Calculated properties

Task: estimate the optB88-vdW//r²SCAN+rVV10 result for acetylacetone (enol) adsorbed on amorphous HfO2 surface with an OH density of 6.7 nm⁻² (surface cell area 1.19 nm²) (remark: not checked against measurements; one patch of a glass that a learned potential made).
Answer: molecular ΔE_ads (negative for binding) -1.46 eV

Task: estimate the HSE06-D3(BJ)//r²SCAN+rVV10 result for dichlorobis(cyclopentadienyl)hafnium adsorbed on a full inhibitor layer of acetylacetone (enol) (bound by Hacac + NH2* → C5H7O2* + NH3; 3.4 per nm²), less one molecule per cell, on a-Si3N4 slab terminated by NH2 (4.3 nm⁻²) and NH (4.3 nm⁻²) (surface cell area 1.16 nm²) (remark: not checked against measurements; one patch of a glass that a learned potential made; the slab has a lower form).
Answer: molecular ΔE_ads (negative for binding) -1.00 eV

Task: estimate the rev-vdW-DF2//r²SCAN+rVV10 result for tricarbonyl(trimethylenemethane)ruthenium adsorbed on a full inhibitor layer of methanesulfonic acid (bound by MeSO3H + OH* → CH3SO3* + H2O; 0.7 per nm²) on methylated amorphous SiO2 (a model of SiOCH), with 2.8 Si-CH3 and 1.4 OH per nm² (1.45 nm² cell) (remark: not checked against measurements; one patch of a glass that a learned potential made; the slab may have a lower form).
Answer: molecular ΔE_ads (negative for binding) -0.41 eV

Q: What does r²SCAN+rVV10 give for bis(ethylcyclopentadienyl)ruthenium adsorbed on a full inhibitor layer of 1,3-dimethylimidazol-2-ylidene (bound by IMe → C5H7N2* + ½ H2; 3.4 per nm²) on bare TiN(100) (1.78 nm² cell) (remark: not checked against measurements; its electronic state is in doubt)?
A: The molecular ΔE_ads (negative for binding) is -0.83 eV.

Q: What does optB88-vdW//r²SCAN+rVV10 give for tetrakis(dimethylamido)hafnium adsorbed on a full inhibitor layer of hexamethyldisilazane (bound by SiMe3(NHSiMe3) → Si2C6H18N* + ½ H2; 1.9 per nm²) on bare ruthenium(0001) (surface cell area 1.57 nm²) (remark: not checked against measurements)?
A: The molecular ΔE_ads (negative for binding) is -0.83 eV.

Q: What does r²SCAN+rVV10 give for Mo(CO)6 adsorbed on a full inhibitor layer of butyl(dimethylamino)dimethylsilane (bound by SiMe2(nBu)(NMe2) + H* → SiC6H15* + C2H7N; 2.7 per nm²) on amorphous Al2O3 surface with an OH density of 7.2 nm⁻² (surface cell area 1.11 nm²) (remark: not checked against measurements; one patch of a glass that a learned potential made; the slab has a lower form)?
A: The molecular ΔE_ads (negative for binding) is -0.48 eV.

Q: What does r²SCAN+rVV10 give for MoCl5 adsorbed on a full inhibitor layer of pentanenitrile (bound by BuCN → C5H8N* + ½ H2; 2.7 per nm²), less one molecule per cell, on bare W(110) (1.48 nm² cell) (remark: not checked against measurements)?
A: The molecular ΔE_ads (negative for binding) is -4.79 eV.

Q: What does rev-vdW-DF2//r²SCAN+rVV10 give for Mo(CO)6 adsorbed on a full inhibitor layer of ethanethiol (bound by EtSH → C2H5S* + ½ H2; 5.9 per nm²) on bare Mo(110) (1.54 nm² cell) (remark: not checked against measurements)?
A: The molecular ΔE_ads (negative for binding) is -0.38 eV.